Calculated properties

CaTeO4 (space group Pbcn) was studied in r2SCAN meta-GGA, where its incompressibility equals 95 GPa.